Calculations on silicon strontium boron aluminum oxide glass (Sr/(Si+Sr+B+Al) = 0.19, B/(Si+Sr+B+Al) = 0.18, Al/(Si+Sr+B+Al) = 0.05) with r2SCAN+rVV10 (remark: a learned potential made the glass) yield a mean bond length of 1.885 Å and a formation energy of -3.002 eV/atom.